First-principles data

| Compound | Symmetry | System | Theory | Result |
|---|---|---|---|---|
| K2HgSe | Fm-3m | - | M06-SX | calculated minimum direct band gap 2.486 eV |
| Ba2SrCl6 | P-62m, no. 189 | +1.5% [1-100]/[0001] shear strain | HSE06 | calculated VBM–CBM gap 5.61 eV |